Simulation summary

When ordered Zr0.25Ti0.75N in #65 is calculated with r²SCAN (remark: 100% if the elements aren't told apart), the percentage of total facet area from the dominant form in the equilibrium morphology is 67 %.
We ran r²SCAN on Pa3Cs3As2P4 in #164 and found that its B0 is 45 GPa.
We ran r²SCAN on a dilute Sc solute in ScCu24Al7 in Fm-3m and found that its solution energy E_sol of the solute is -0.07 eV, its dissolution energy per dopant atom at saturation is 1.01 eV and its impurity relaxation volume Ω_rel is 7.1 Å^3.
We ran r²SCAN on a (112)-oriented Cu2AsO4 surface in #141 and found that its surface energy σ is 0.4 J/m^2.